orthorhombic MgCdHg2Se4 (Fmm2) by hybrid DFT (HSE06) => calculated VBM–CBM gap 1.12 eV